Calculated properties

We ran HSE06@PBE on an ultrathin sheet of WMo2S6 (space group Cm) (2-layer) and found that its calculated E_gap is 1.8 eV.